Simulation summary

Within a photodiode's simulation (drift-diffusion, with HSE06's gap and AMSET on r²SCAN's bands), Ca7SiN6 [Pbcn] is found to have a photodetector bandwidth of 3.41 GHz, a bandwidth-efficiency product of 3.41 GHz, a photodiode saturation current density of 378.1 A/cm² and a QE at 355 nm of 100 %.